Calculated properties

Y2CuAgO4 (yttrium copper silver oxide) in P-6m2, No. 187 was studied in LDA (remark: doubtful), where its m_h* (harmonic average over directions) equals 5.865 m_e.

B3GaN4 in Imm2, No. 44 (at 2 GPa) was studied in r2SCAN+D3(BJ) (remark: doubtful), where its m_h* (harmonic average over directions) equals 0.740 m_e.

Within r2SCAN, AgZnInTe3 (silver zinc indium telluride) in Cm, No. 8 (remark: doubtful) is found to have a m_h* (harmonic average over directions) of 0.185 m_e.

Within r2SCAN, FrCrTe2 (francium chromium telluride) in R-3m, No. 166 (remark: doubtful) is found to have a m_h* (harmonic average over directions) of 0.419 m_e.

PbZrO3 in P21/m was studied in PBEsol (remark: doubtful), where its m_h* (harmonic average over directions) equals 1.360 m_e.

CaPbTi2O6 (calcium lead titanium oxide) in Amm2, No. 38 was studied in r2SCAN (remark: doubtful), where its m_h* (harmonic average over directions) equals 1.574 m_e.

F2O9Pb2Ti4 in C2/m, No. 12 was studied in r2SCAN, where its m_h* (harmonic average over directions) equals 2.116 m_e.

Ba3SrGe2O8 in Amm2 was studied in r2SCAN, where its m_h* (harmonic average over directions) equals 1.889 m_e.

Sr2Ca2Sb2S in I4/mmm (+6.75% shear strain between [001] and [110]) was studied in GLLB-SC, where its m_h* (harmonic average over directions) equals 0.409 m_e.

Sr2Sc2O5 (strontium scandium oxide) in P4/mmm, No. 123 was studied in v2-sregTM (remark: doubtful), where its m_h* (harmonic average over directions) equals 1.181 m_e.

Within optB88-vdW, C2H6Br5SeTa in Cmc21, No. 36 (+1.6% (100) biaxial strain, out-of-plane dimension fixed) is found to have a m_h* (harmonic average over directions) of 2.747 m_e.

cotunnite HfO2 in Pnma, No. 62 (-3% equibiaxial strain in (001)) was studied in GLLB-SC (remark: doubtful), where its m_h* (harmonic average over directions) equals 1.062 m_e.

Within r2SCAN+D4, Ag2InGaO4 in P-3m1 (remark: doubtful) is found to have a m_h* (harmonic average over directions) of 1.234 m_e.

Within r2SCAN, Fr3KBr4 (francium potassium bromide) in Cmmm, No. 65 (under uniaxial strain of +3% in the [010] direction, other dimensions fixed) (remark: doubtful) is found to have a m_h* (harmonic average over directions) of 1.448 m_e.

HfTi3O8 (hafnium titanium oxide) in Cm, No. 8 was studied in PBEsol, where its m_h* (harmonic average over directions) equals 2.667 m_e.

Within r2SCAN, Al5AsGaP5 in Pmm2, No. 25 is found to have a m_h* (harmonic average over directions) of 0.362 m_e.

Pb4GeSe5 in I4 was studied in optB88-vdW, where its m_h* (harmonic average over directions) equals 0.315 m_e.

Within MN15-L, Au2InAsSe4 in I-4 (remark: doubtful) is found to have a m_h* (harmonic average over directions) of 0.709 m_e.

Within r2SCAN, BaAl2ZrO6 (barium aluminum zirconium oxide) in R32, No. 155 (at 6 GPa) is found to have a m_h* (harmonic average over directions) of 1.018 m_e.

Ga2CS in P-4m2 (on the lattice of Al2CS) was studied in PBEsol (remark: doubtful: the gap is so narrow that the bands may be inverted), where its m_h* (harmonic average over directions) equals 0.328 m_e.

Rb2S4SeTe in P1, No. 1 ([001] axis strained uniaxially by +2.4%) was studied in mTASK (remark: doubtful), where its m_h* (harmonic average over directions) equals 1.438 m_e.

BiAs3Te6 in P21/m was studied in r2SCAN, where its m_h* (harmonic average over directions) equals 0.425 m_e.

Within AM05, NaTaO3 in Cmmm is found to have a m_h* (harmonic average over directions) of 2.086 m_e.

Within HSE06+D3(BJ), C6H4Br2O2Se in Pc, No. 7 (remark: doubtful) is found to have a m_h* (harmonic average over directions) of 4.893 m_e.